Within HSE06 ΔSCF, a Ge atom (bonded to 3 O at 1.76 Å and 1 Ge at 2.42 Å; 0.3 Å into the amorphous GeO2 from the interface) in a stack of GeO<sub>2</sub>-on-germanium system with (001) substrate orientation (remark: atoms' shifts narrowly missed their lab check; one small model of the interface; includes this model's interface dipole) is found to have a Ge 2p binding energy shift relative to the average inside the Ge layer of 1.34 eV.
Within HSE06 ΔSCF, a Ge atom (bonded to 1 F at 1.72 Å, 1 O at 1.85 Å and 2 Ge at 2.46 to 2.50 Å; bonded to the added F; 0.6 Å into the Ge from the interface) at a Ge dangling bond (backed by two Ge and one O) with added F (charge 0; 0.2 Å into the amorphous HfO2 from the interface) in a stack of HfO<sub>2</sub>-on-germanium system with (001) substrate orientation (remark: atoms' shifts narrowly missed their lab check; one small model of the interface) is found to have an E<sub>B</sub>(Ge 2p, with defect) − E<sub>B</sub>(Ge 2p, same atom without defect) of 0.62 eV.
Within HSE06 ΔSCF, a Ge atom (bonded to 1 F at 1.75 Å, 1 Si at 2.45 Å and 2 Ge at 2.47 to 2.50 Å; bonded to the added F; 0.5 Å into the Si0.25Ge0.75 from the interface) at a Ge dangling bond (backed by two Ge and one Si) with added F (charge 0; 0.2 Å into the amorphous SiO2 from the interface) in a stack of SiO2 on relaxed Si0.25Ge0.75(001) (remark: atoms' shifts narrowly missed their lab check; one small model of the interface; the alloy is an ordered stand-in) is found to have an E<sub>B</sub>(Ge 2p, with defect) − E<sub>B</sub>(Ge 2p, same atom without defect) of 0.65 eV.
A Ge atom (bonded to 1 Si at 2.41 Å and 2 Ge at 2.46 to 2.52 Å; 2.1 Å from the defect's centre; 6.2 Å into the Si0.5Ge0.5 from the interface) at a Si vacancy (charge -1; spin moment 1 μB; 4.9 Å into the Si0.5Ge0.5 from the interface) in a stack of pseudomorphic Si0.5Ge0.5 on Si(001) was studied in PBEsol ΔSCF on HSE06 geometries (remark: atoms' shifts narrowly missed their lab check; one small model of the interface; the mean of any spin-split line), where its ΔE<sub>B</sub>(Ge 2p) with respect to the mean E<sub>B</sub> inside the Si<sub>0.5</sub>Ge<sub>0.5</sub> without the defect equals -0.67 eV.